[Zr(C₂O₄)₂(H₂O)₄](aq) (square antiprismatic, singlet, ligand bound by 4 carboxyl O; ligand, in any protonation state: oxalate) was studied in B3LYP-D4/C-PCM with no outer waters, where its shortest Zr–ligand bond distance among the carboxyl O donors equals 2.138 Å, its d_max(Zr–O_carboxyl) equals 2.175 Å, its length of the shortest Zr–OH₂ bond equals 2.290 Å and its longest Zr–O(aqua) distance equals 2.303 Å.